Simulation summary

Calculations on a film of tetragonal YSi2(101) on BaAgSb(10-12) with r2SCAN+rVV10 (remark: this method failed a lab check: work of separation) yield a work of separation of 1.13 J/m2.

Calculations on a film of HoMg(110) on Te(10-10) with r2SCAN+rVV10 (remark: this method failed a lab check: work of separation) yield a work of separation of 2.41 J/m2.

Calculations on the TiN(001)–γ-LiAlO2-type LiAlO2(100) interface with r2SCAN+rVV10 (remark: this method failed a lab check: a work of adhesion's change between two substrates) yield a work of separation of 0.86 J/m2, an adhesion work (no more than twice the surface energy of the metal) of 0.86 J/m2 and a contact angle θ of 121 degrees.

With r2SCAN+rVV10, we obtain for the Cr(110)–MnP-type NiGe(111) interface a work of separation of 3.52 J/m2, an adhesion work (no more than twice the surface energy of the metal) of 3.52 J/m2, a contact angle θ of 83 degrees and an interlayer distance at the interface of 2.01 angstrom.

With r2SCAN+rVV10, we obtain for a film of AlF3(10-14) on AgSbF6(110) a work of separation of 0.67 J/m2, a smallest cross-interface atomic separation of 1.90 angstrom and a dipole-induced potential shift at the interface of 1.32 eV.

With r2SCAN+rVV10, we obtain for a film of MgAg(111) on SiB3(110) (remark: this method failed a lab check: work of separation) a work of separation of 2.21 J/m2.

Calculations on a film of MnSb(10-10) on LuMg(100) with r2SCAN+rVV10 yield a work of separation of 2.37 J/m2, a smallest cross-interface atomic separation of 2.85 angstrom and a ΔΦ (film relative to the substrate) of 1.51 eV.

With r2SCAN+rVV10, we obtain for a film of GaS(0001) on SrZn2P2(0001) a work of separation of 0.29 J/m2, a smallest cross-interface atomic separation of 2.97 angstrom and a dipole-induced potential shift at the interface of -0.43 eV.

Calculations on a film of orthorhombic BaTiO3(100) on HfSiO4(110) with r2SCAN+rVV10 yield a work of separation of 1.49 J/m2, a smallest cross-interface atomic separation of 1.88 angstrom and a dipole-induced potential shift at the interface of -1.57 eV.

With r2SCAN+rVV10, we obtain for a film of Al2TiO5(011) on PbSe(111) a work of separation of 0.26 J/m2, a smallest cross-interface atomic separation of 2.81 angstrom and a dipole-induced potential shift at the interface of 0.14 eV.

Calculations on a film of TlSe(211) on CuRhO2(01-12) with r2SCAN+rVV10 yield a work of separation of 1.40 J/m2, a smallest cross-interface atomic separation of 2.39 angstrom and a dipole-induced potential shift at the interface of -0.47 eV.

Calculations on a film of YB4(100) on LaS(100) with r2SCAN+rVV10 yield a work of separation of 1.86 J/m2, a smallest cross-interface atomic separation of 2.57 angstrom and a ΔΦ (film relative to the substrate) of 1.70 eV.

Calculations on a film of Nb3Au(100) on ferroelectric orthorhombic HfO2(100) with r2SCAN+rVV10 (remark: this method failed a lab check: work of separation) yield a work of separation of 2.52 J/m2.

With r2SCAN+rVV10, we obtain for Ru(0001) on ZnF2(100) (rutile structure) (remark: this method failed a lab check: a work of adhesion's change between two substrates) a work of separation of 0.94 J/m2, an adhesion work (no more than twice the surface energy of the metal) of 0.94 J/m2 and a contact angle θ of 135 degrees.

With r2SCAN+rVV10, we obtain for the Sc(0001)–Ti-terminated aluminium diboride-type TiB2(0001) interface a work of separation of 3.49 J/m2, an adhesion work (no more than twice the surface energy of the metal) of 3.00 J/m2, a contact angle θ of 0 degrees and an interlayer distance at the interface of 2.62 angstrom.

Calculations on a film of Ta2N(10-10) on Lu2O3(100) with r2SCAN+rVV10 (remark: this method failed a lab check: work of separation) yield a work of separation of 1.88 J/m2.